DFT results

polar orthorhombic (Pca21) Hf0.5Zr0.5O2 with Al on 6.25% of the cation sites and compensating vacancies on 1.56% of the O sites, (001) film, +2% biaxial strain, one Hf15Zr15Al2O63 SQS
functional: r²SCAN+rVV10
average Born effective charge of Al: 3.34 e
average Born effective charge of Hf: 5.20 e
average Born effective charge of Zr: 5.27 e
average Born effective charge of O: -2.60 e

wurtzite AlN doped with 8.33% Lu on the cation sites, 0 GPa, Al44Lu4N48 quasirandom supercell, single configuration
functional: r²SCAN+rVV10
mean Born effective charge of aluminum at right angles to the c axis: 2.56 e
mean BEC of Al along c: 2.71 e
mean Born effective charge of lutetium at right angles to the c axis: 2.82 e
mean BEC of Lu along c: 3.09 e
mean Born effective charge of nitrogen at right angles to the c axis: -2.58 e
mean BEC of N along c: -2.74 e

wurtzite Al0.67Sc0.33N with Ga on 33.3% of the cation sites, stress-free, one quasi-random Sc16Al16Ga16N48 cell
functional: r²SCAN+rVV10
mean Born effective charge of aluminum at right angles to the c axis: 2.66 e
mean BEC of Al along c: 2.73 e
mean Born effective charge of gallium at right angles to the c axis: 2.67 e
mean BEC of Ga along c: 2.82 e
mean Born effective charge of scandium at right angles to the c axis: 3.02 e
mean BEC of Sc along c: 3.26 e

wurtzite AlN doped with 27.1% Sc on the cation sites, (0001) film, 0% biaxial strain, one Al35Sc13N48 SQS
functional: r²SCAN+rVV10
mean Born effective charge of aluminum at right angles to the c axis: 2.61 e
mean BEC of Al along c: 2.74 e
mean Born effective charge of scandium at right angles to the c axis: 2.99 e
mean BEC of Sc along c: 3.22 e
mean Born effective charge of nitrogen at right angles to the c axis: -2.71 e
mean BEC of N along c: -2.87 e

wurtzite Al0.83Sc0.17N with Ga on 16.7% of the cation sites, stress-free, one quasi-random Al32Sc8Ga8N48 cell
functional: r²SCAN+rVV10
mean Born effective charge of aluminum at right angles to the c axis: 2.59 e
mean BEC of Al along c: 2.71 e
mean Born effective charge of gallium at right angles to the c axis: 2.60 e
mean BEC of Ga along c: 2.76 e
mean Born effective charge of scandium at right angles to the c axis: 3.00 e
mean BEC of Sc along c: 3.26 e

wurtzite AlN doped with 33.3% In on the cation sites, (0001) film, +1% biaxial strain, one Al32In16N48 SQS
functional: r²SCAN+rVV10
mean Born effective charge of aluminum at right angles to the c axis: 2.59 e
mean BEC of Al along c: 2.71 e
mean Born effective charge of indium at right angles to the c axis: 2.71 e
mean BEC of In along c: 2.92 e
mean Born effective charge of nitrogen at right angles to the c axis: -2.63 e
mean BEC of N along c: -2.78 e

wurtzite-type Al0.75Sc0.25N containing Hf at 6.25% of cation sites and charge-balancing cation vacancies at 2.08% of cation sites, 0 GPa, Al32Sc12Hf3N48 quasirandom supercell, single configuration
functional: r²SCAN+rVV10
mean Born effective charge of aluminum at right angles to the c axis: 2.64 e
mean BEC of Al along c: 2.76 e
mean Born effective charge of scandium at right angles to the c axis: 3.00 e
mean BEC of Sc along c: 3.37 e
mean Born effective charge of hafnium at right angles to the c axis: 3.64 e
mean BEC of Hf along c: 4.55 e

wurtzite Al0.67Sc0.33N doped with 2.08% La on the cation sites, 0 GPa, Al31Sc16LaN48 quasirandom supercell, single configuration
functional: r²SCAN+rVV10
mean Born effective charge of aluminum at right angles to the c axis: 2.65 e
mean BEC of Al along c: 2.76 e
mean Born effective charge of scandium at right angles to the c axis: 3.02 e
mean BEC of Sc along c: 3.28 e
mean Born effective charge of lanthanum at right angles to the c axis: 3.83 e
mean BEC of La along c: 3.58 e

wurtzite Al0.75Sc0.25N with Zr on 6.25% of the cation sites and compensating vacancies on 2.08% of the cation sites, (0001) film at -3% biaxial strain, one quasi-random Al32Sc12Zr3N48 cell
functional: r²SCAN+rVV10
mean Born effective charge of aluminum at right angles to the c axis: 2.63 e
mean BEC of Al along c: 2.72 e
mean Born effective charge of scandium at right angles to the c axis: 3.06 e
mean BEC of Sc along c: 3.27 e
mean Born effective charge of zirconium at right angles to the c axis: 3.93 e
mean BEC of Zr along c: 4.61 e

wurtzite AlN with Mg on 4.17% of the cation sites and Ta on 2.08% of the cation sites, stress-free, one quasi-random Al45Mg2TaN48 cell
functional: r²SCAN+rVV10
mean Born effective charge of aluminum at right angles to the c axis: 2.55 e
mean BEC of Al along c: 2.70 e
mean Born effective charge of magnesium at right angles to the c axis: 1.82 e
mean BEC of Mg along c: 1.95 e
mean Born effective charge of tantalum at right angles to the c axis: 3.65 e
mean BEC of Ta along c: 4.35 e

wurtzite AlN doped with 8.33% Y on the cation sites, (0001) film, +3% biaxial strain, one Al44Y4N48 SQS
functional: r²SCAN+rVV10
mean Born effective charge of aluminum at right angles to the c axis: 2.57 e
mean BEC of Al along c: 2.75 e
mean Born effective charge of yttrium at right angles to the c axis: 3.14 e
mean BEC of Y along c: 3.45 e
mean Born effective charge of nitrogen at right angles to the c axis: -2.61 e
mean BEC of N along c: -2.81 e

wz-AlN:Ca,Si with 8.33% Ca and 8.33% Si as percentages of all cation sites, (0001) film, 0% biaxial strain, one Al40Ca4Si4N48 SQS
functional: r²SCAN+rVV10
mean Born effective charge of aluminum at right angles to the c axis: 2.55 e
mean BEC of Al along c: 2.69 e
mean Born effective charge of calcium at right angles to the c axis: 2.16 e
mean BEC of Ca along c: 2.22 e
mean Born effective charge of silicon at right angles to the c axis: 3.10 e
mean BEC of Si along c: 3.31 e

polar orthorhombic (Pca21) HfO2 with Al on 12.5% of the cation sites and compensating vacancies on 3.12% of the O sites, (111) film, -2% biaxial strain, one Hf28Al4O62 SQS
functional: r²SCAN+rVV10
remark: a more distorted form of the stress-free polar phase is lower
average Born effective charge of Al: 3.31 e
average Born effective charge of Hf: 5.10 e
average Born effective charge of O: -2.52 e

wurtzite AlN doped with 41.7% Sc on the cation sites, (0001) film, +3% biaxial strain, one Al28Sc20N48 SQS
functional: r²SCAN+rVV10
mean Born effective charge of aluminum at right angles to the c axis: 2.67 e
mean BEC of Al along c: 2.97 e
mean Born effective charge of scandium at right angles to the c axis: 3.02 e
mean BEC of Sc along c: 3.42 e
mean Born effective charge of nitrogen at right angles to the c axis: -2.82 e
mean BEC of N along c: -3.15 e

wurtzite Al0.67Sc0.33N doped with 2.08% Gd on the cation sites, 0 GPa, Al31Sc16GdN48 quasirandom supercell, single configuration
functional: r²SCAN+rVV10
mean Born effective charge of aluminum at right angles to the c axis: 2.64 e
mean BEC of Al along c: 2.76 e
mean Born effective charge of scandium at right angles to the c axis: 3.01 e
mean BEC of Sc along c: 3.26 e
mean Born effective charge of gadolinium at right angles to the c axis: 3.14 e
mean BEC of Gd along c: 3.10 e

monoclinic (P21/c) HfO2 with Al on 18.8% of the cation sites and compensating vacancies on 4.69% of the O sites, stress-free, one quasi-random Hf26Al6O61 cell
functional: r²SCAN+rVV10
average Born effective charge of Al: 3.25 e
average Born effective charge of Hf: 4.98 e
average Born effective charge of O: -2.44 e